DFT results

rev-vdW-DF2 gives Sn2Mg2SeTe3 in P3m1 a volumetric mass density of 4.276 g/cc, a mean distance to the closest neighbouring atom of 2.795 angstrom, a unit-cell parameter a of 4.300 angstrom, a c of 18.14 angstrom and a mean Mg-site bond distance (CN = 3) of 2.616 angstrom.

PBEsol gives Ta3NbCo8Ga4 in Pm-3m (spins alternating (110) planes) a volumetric mass density of 11.41 g/cc and a mean distance to the closest neighbouring atom of 2.539 angstrom.